Zr4TiC5 (I4/mmm)
functional: DFT-LDA
calculated energy band gap: 0.0 eV

Au3Sb2 (R-3m, No. 166), (11-20) facet, thickness t = 5.9 Å
functional: DFT-LDA
density of states within about 0.2 eV of the Fermi energy: 0.499 states/eV per atom

In2Al3P3Sb2 (R3m, No. 160)
functional: hybrid DFT (HSE06)
calculated energy band gap: 0.3 eV

La2Ir2Ga3 (C2/m, No. 12)
functional: optB88-vdW
density of states within about 0.4 eV of the Fermi energy: 0.592 states/eV per atom

TaNbAsP (Pc, No. 7), zirconium at the tantalum position (ZrTa) (site 1 of 2), substitution level 1/8
functional: DFT (r2SCAN)
remark: doubtful
substitution energy: -0.8 eV

Sr2AgGe2 (C2/m, No. 12), (010) facet, thickness t = 9.3 Å
functional: HISS
density of states within about 0.2 eV of the Fermi energy: 0.427 states/eV per atom

Pb3Sn2SSe4 (I4/mmm, No. 139), (100) facet, thickness t = 6.4 Å
functional: DFT (PBEsol)
electron work function: 4.1 eV

YbPtSb (F-43m), (110) surface, 4.6 Å film
functional: DFT (PBEsol)
density of states within about 0.2 eV of the Fermi energy: 4.700 states/eV per atom

MgHgTe2 (I-42d, No. 122), (110) facet, thickness t = 9.1 Å
functional: DFT (r2SCAN)
E_vac − E_VBM: 5.6 eV

TiCrIrZn (F-43m), (110) surface, 10.7 Å film
functional: TM
density of states within about 0.2 eV of the Fermi energy: 0.597 states/eV per atom
spin polarisation of the electronic states near the Fermi level: -9.25 %
largest on-site spin moment: 3.236 μ_B

LiBaBi (P6_3/mmc, No. 194), (11-20) facet, thickness t = 7.5 Å
functional: DFT (r2SCAN)
E_vac − E_VBM: 3.4 eV

B1 CdO, sodium at the cadmium position (NaCd), 12.5% Na substitution
functional: WC
density of states within about 0.4 eV of the Fermi energy: 0.548 states/eV per atom

Ba2YInAg2S2Se4 (C2/m)
functional: MS0
CBM effective mass: 0.26 mₑ

WMo2Ge6 (Fmmm, No. 69)
functional: DFT-LDA
density of states within about 0.2 eV of the Fermi energy: 0.246 states/eV per atom

FeCo3Al2 (P4/mmm, No. 123), neutral aluminum-on-iron antisite defect (AlFe), relative to the pure elements, supercell of 24 atoms
functional: hybrid DFT (HSE06)
remark: doubtful: it includes the strain energy of another functional's geometry
formation enthalpy: 0.0 eV

LiGeBiTe3 (P3m1, No. 156)
functional: DFT-LDA
remark: doubtful: it includes the strain energy of another functional's geometry
ΔE_f: -0.4 eV/atom

Mg3Bi2 (R-3c, No. 167), (0001) facet, thickness t = 11.5 Å
functional: LAK
E_vac − E_VBM: 5.1 eV

CrGaB2O6 (R-3, No. 148), hydrogen at the oxygen position (HO), substitution level 1/24
functional: DFT (r2SCAN)
total magnetization of the cell: 13 μ_B
largest on-site spin moment: 3.653 μ_B

Ca4Mg2CoRh3 (C2, No. 5)
functional: HISS
density of states within about 0.4 eV of the Fermi energy: 0.330 states/eV per atom
spin polarisation of the electronic states near the Fermi level: -2.08 %
largest on-site spin moment: 2.013 μ_B

Ni3PdB2 (Pm, No. 6)
functional: DFT (PBEsol)
remark: doubtful: the cell and its end members may not have kept one structure
energy relative to the composition-weighted average of Pd2B and Ni2B in their Pnnm forms: 52.53 meV/atom

VW3Cr2B4 (C2, No. 5), neutral boron vacancy (Vac_B) (site 1 of 3), 30-atom supercell
functional: DFT (r2SCAN)
density of states within about 0.4 eV of the Fermi energy: 0.474 states/eV per atom

Sr5Ag2Zn (Fmmm), K substituting for Sr (9-fold site), 1 in 20
functional: hybrid DFT (HSE06)
density of states within about 0.4 eV of the Fermi energy: 0.629 states/eV per atom

Ir4Ni5 (I4/mmm), (110) surface, 11.0 Å film
functional: HSE03
remark: doubtful: it includes the strain energy of another functional's geometry
E_surf: 2.6 J/m2

Ru4Ni3 (C2/m, No. 12)
functional: DFT (PBEsol)
ΔE_f: 0.1 eV/atom

Al5As2Sb3 (Cm), (010) surface, 4.2 Å film
functional: DFT (r2SCAN)
E_surf: 0.6 J/m2

HfTiIrAl8 (I4/mmm, No. 139)
functional: r2SCAN+D3(BJ)-ATM
mean atomic volume: 16 A^3/atom

ZrVSb, (100)-cut slab, thickness t ≈ 8 Å (ordered-cell indices), Bi substitution at the outermost Sb sites
functional: DFT (PBEsol)
electron work function: 4.1 eV

Sn3PtS8 (P-3m1)
functional: DFT-LDA
remark: doubtful: it includes the strain energy of another functional's geometry
energy relative to the composition-weighted average of SnS2 and PtS2 in their P-3m1 forms: -20.07 meV/atom

TaPt9Cu2 (P4/mmm, No. 123), neutral copper vacancy (VCu), relative to the pure elements, supercell of 24 atoms
functional: DFT (r2SCAN)
formation enthalpy: 1.0 eV

Ba5Sr2, (11-20)-cut slab, ≈10-Å-thick layer, film plane {110} in the underlying cubic frame, outermost Ba exchanged for K
functional: hybrid DFT (HSE06)
electron work function: 2.3 eV

V6Cr2Mo3In (Immm, No. 71)
functional: vdW-DF3-opt2
density of states within about 0.4 eV of the Fermi energy: 0.838 states/eV per atom

V8N (P4_2/mnm, No. 136)
functional: DFT-LDA
remark: doubtful: it includes the strain energy of another functional's geometry
ΔE_f: -0.5 eV/atom